LAK on r2SCAN geometries predicts that an O atom (bonded to 1 In and 2 Ga; 2.76 Å from the defect) at an O vacancy holding one H (charge -1; as H on metal; the missing O was bonded to 2 In and 1 Ga; nearest metals Ga at 1.6 Å, In at 2.3 Å, Ga at 3.3 Å, In at 3.6 Å and In at 3.7 Å) in amorphous InGaZnO4 of low density (4.75 g/cm³) (remark: such values missed their lab check; a learned potential made the glass; metals trap two of the electrons, and in HSE06 such forms are almost never as stable as charge +1) has a ¹⁷O quadrupolar coupling constant C_Q of 4.82 MHz.
HSE06 on r2SCAN geometries gives an O atom (bonded to 1 In and 2 Ga; 2.60 Å from the defect) at interstitial H (charge +1; as a hydroxyl; nearest metals Ga at 2.5 Å, Ga at 2.6 Å, In at 2.7 Å, In at 2.8 Å and In at 2.9 Å) in a-InGaO (In:Ga = 2:1) (remark: such values missed their lab check; a learned potential made the glass) a ¹⁷O quadrupolar coupling constant C_Q of 4.76 MHz.
LAK on r2SCAN geometries predicts that an O atom (bonded to 4 In; 2.66 Å from the defect) at an O vacancy (charge +2; the missing O was bonded to 3 In; nearest metals In at 2.2 Å, In at 2.3 Å, In at 2.3 Å, In at 3.6 Å and In at 3.6 Å) in a-InGaO (In:Ga = 3:1) (remark: such values missed their lab check; a learned potential made the glass; the sign means little, as η is near 1) has a ¹⁷O quadrupolar coupling constant C_Q of 2.54 MHz.
r2SCAN with semicore states predicts that an O atom (bonded to 1 Ga and 3 Zn at 1.88 to 2.33 Å) in amorphous indium gallium zinc oxide with an atomic ratio of In:Ga:Zn = 1:1:4 (defect-free, quenched sample 1) (remark: such values missed their lab check; a learned potential made the glass) has a ¹⁷O quadrupolar coupling constant C_Q of 2.67 MHz.